rev-vdW-DF2 gives CCHCHCHC adsorbed on Ru(0001) a minimum bond length from adsorbed-species carbon to surface ruthenium of 1.99 Å, a d$_{max}$(C-C) within the adsorbate of 1.43 Å and a length of the C–H bond in the adsorbed state of 1.09 Å.